{"compound": "Cu2MnTe3", "space_group": "Pmmn", "system": "(001) surface", "method": "r2SCAN+rVV10", "work function [eV]": 5.2}
{"compound": "Hf₃Zr₂Ge₃", "space_group": "Cmcm, orthorhombic", "system": "(011)-oriented surface", "method": "r2SCAN", "work function [eV]": 3.8}
{"compound": "Sc₃Pt₄Al₇", "space_group": "C2/m, monoclinic", "system": "(112)-oriented surface", "method": "r2SCAN", "work function [eV]": 4.3}
{"compound": "MgHf₅N₅", "space_group": "C2/m, monoclinic", "system": "(101)-oriented surface", "method": "r2SCAN", "work function [eV]": 2.7}
{"compound": "SrAl5", "space_group": "P6/mmm", "system": "(10-10) surface", "method": "r2SCAN+rVV10", "work function [eV]": 3.0}
{"compound": "OsPdAl₂", "space_group": "P4/mmm, tetragonal", "system": "(110)-oriented surface", "method": "r2SCAN", "work function [eV]": 4.9}
{"compound": "Zr₆FeTe₂", "space_group": "P-62m, hexagonal", "system": "(10-10)-oriented surface", "method": "r2SCAN", "work function [eV]": 3.5}
{"compound": "Li₂Ag₆Al", "space_group": "P4₂/mnm, tetragonal", "system": "(101)-oriented surface", "method": "r2SCAN", "work function [eV]": 3.8}